We ran DFT-r2SCAN on Hg2BeTe3 (space group Cc, #9) (temperature: 300) and found that its lattice thermal conductivity along c at 300 K by the Boltzmann equation in r2SCAN is 0.80 W/(m K).